Simulation summary

clean TiN(100) versus NH<sub>2</sub>/NH-terminated amorphous Si<sub>3</sub>N<sub>4</sub> (4.3 and 4.3 nm⁻², respectively), initial uptake of bis(ethylcyclopentadienyl)ruthenium after the inhibitor 1-hexyne (100 Pa; a full layer wherever it stays), precursor partial pressure 10 Pa / transition-state theory on rev-vdW-DF2//r2SCAN+rVV10 (no better than guessing on published processes) (remark: this method missed its lab check on sticking probabilities; first steps on ideal surfaces, not a film's selectivity; one patch of a glass that a learned potential made; the limits are for a further step that takes 1 s or no time; the slab has a lower form; this approach missed its lab check on selectivity; uptake on Si3N4 is rough; uptake on TiN(100) may be too low) / lower limit of the base-10 logarithm of the rate of uptake on TiN(100) relative to that on Si<sub>3</sub>N<sub>4</sub> at 150 °C: 14.8 / lower limit of the base-10 logarithm of the rate of uptake on TiN(100) relative to that on Si<sub>3</sub>N<sub>4</sub> at 350 °C: 10.2 / upper limit of log10 of the uptake rate on TiN(100) over that on Si<sub>3</sub>N<sub>4</sub> at 150 °C: 18.7 / upper limit of log10 of the uptake rate on TiN(100) over that on Si<sub>3</sub>N<sub>4</sub> at 350 °C: 12.9